First-principles data

According to DFT (PBEsol), Ta_{i} in gallium(III) arsenide (GaAs) (charge state +2, 3 unpaired electrons) has a Ta–Ga distance to the 4 nearest Ga neighbors of 2.67 angstrom, a Ta–Ga stretching force constant for the 4 nearest Ga neighbors of 4.7 eV/Å², a Ta–As distance to the 6 nearest As neighbors of 2.83 angstrom and a Ta–As stretching force constant for the 6 nearest As neighbors of 2.3 eV/Å².